{"formula": "V_O near the a-Al2O3/a-SiO2 interface", "case": "4.5 Å from interface 2 in a-SiO2, coordinated by 2 Si", "xc": "HSE06", "remark": "one site in one model; a metastable level; this method missed its lab check", "ε(+1/0) − E_VBM, a-Al2O3 [eV]": 2.93, "trap depth below the conduction band of amorphous Al2O3, +1/0 transition [eV]": 2.51, "ε(+1/0) − E_VBM, a-SiO2 [eV]": 3.42, "trap depth below the conduction band of amorphous SiO2, +1/0 transition [eV]": 4.05}